| Compound | Symmetry | System | Functional | Lowest optical-branch frequency at the BZ center (negative for an imaginary mode) [cm-1] |
|---|---|---|---|---|
| Al3In2P4As | R3m, rhombohedral | on the lattice of In2Ga3P4As | PET-OMat-S (machine-learned potential) | 41.52 |
| VNi2AgS4 | P-42m, tetragonal | +1.2% uniaxial strain along [110] | MACE-MPA-0 (machine-learned potential) | 47.31 |